Crystal & Space group & Case & Functional & Remark & Result \\
\hline
Cmcm VB(010) on Pm-3n V3Sb(100) & - & - & r2SCAN+rVV10 & - & W$_{sep}$ 4.80 J m⁻²; minimum interfacial distance 2.23 angstrom; contact potential difference Φ(VB) − Φ(V$_{3}$Sb) 0.0423 eV \\
Fm-3m Au(100) on Amm2 BaTiO3(100) & - & - & r2SCAN+rVV10 & this method failed a lab check: work of separation & W$_{sep}$ 0.992 J m⁻² \\
monoclinic Pt$_{4}$InSn intermetallic & Cm & - & r²SCAN & - & volumetric mass density 16.39 g/cc; cohesive energy (E$_{coh}$) 5.16 eV/atom; DOS at the Fermi level 0.207 per eV per atom \\
rhombohedral HfTa$_{4}$N$_{3}$ (hafnium tantalum nitride) & R$\bar{3}$m & partner: GaN(10-10) & r²SCAN & - & work of adhesion to GaN(10$\bar{1}$0) (r2SCAN) 2.55 J m⁻²; r2SCAN adhesion-to-cohesion ratio on the (10$\bar{1}$0) surface of GaN 0.49; interface energy with GaN(10$\bar{1}$0) (r2SCAN) 1.92 J m⁻² \\
Pnnm PtGe2(010) on P21/c HfO2(11-1) & - & - & r2SCAN+rVV10 & - & minimum interfacial distance 1.84 angstrom; interfacial dipole 0.306 eV \\
AlGaN$_{2}$(010) [wurtzite (10-10)] with a Ti$_{2}$GaC(0001) overlayer & - & - & r2SCAN+rVV10 & - & minimum interfacial distance 2.02 angstrom; interfacial dipole 0.765 eV \\
orthorhombic Ta$_{5}$B$_{6}$ (tantalum boride) & Cmmm & - & r²SCAN & - & bulk modulus B 306 GPa \\
Si$_{2}$N$_{2}$O(110) with a ZnSiN$_{2}$(010) overlayer & - & - & r2SCAN+rVV10 & - & W$_{sep}$ 4.13 J m⁻²; minimum interfacial distance 1.70 angstrom; interfacial dipole 0.115 eV \\
Sc5Cu2Bi & P4/mmm & - & r²SCAN & - & bulk modulus B 71 GPa \\
F-43m InSb(110) on P-3m1 Sm2O2Se(01-11) & - & - & r2SCAN+rVV10 with HSE06 band edges & 4f levels left out & valence band step from Sm$_{2}$O$_{2}$Se to InSb 1.36 eV; conduction band step from Sm$_{2}$O$_{2}$Se to InSb -1.52 eV \\
Fm-3m Li3Sb(100) on Pa-3 MgTe2(100) & - & - & r2SCAN+rVV10 with HSE06 band edges & - & valence band step from MgTe$_{2}$ to Li$_{3}$Sb 0.949 eV; conduction band step from MgTe$_{2}$ to Li$_{3}$Sb 0.235 eV \\
Sc on top of BeTe(001) & - & - & r²SCAN & - & interfacial energy γ -1.73 J m⁻² \\
P21/m Zn3Mo2O9(101) on P2/c ScTaO4(11-1) & - & - & r2SCAN+rVV10 & - & W$_{sep}$ 0.923 J m⁻²; minimum interfacial distance 1.97 angstrom; interfacial dipole 0.0368 eV \\
SiO$_{2}$(101) [I$\bar{4}$2d]/TeO$_{2}$(101) heterojunction & - & - & r2SCAN+rVV10 with HSE06 band edges & - & valence band step from TeO$_{2}$ to SiO$_{2}$ -2.28 eV; conduction band step from TeO$_{2}$ to SiO$_{2}$ 1.42 eV \\
SnO$_{2}$(100) with a KZnF$_{3}$(110) overlayer & - & - & r2SCAN+rVV10 & - & W$_{sep}$ 1.55 J m⁻²; minimum interfacial distance 2.00 angstrom; interfacial dipole -0.847 eV \\
K on AlSb(001) & - & - & r²SCAN & - & interfacial energy γ -0.665 J m⁻² \\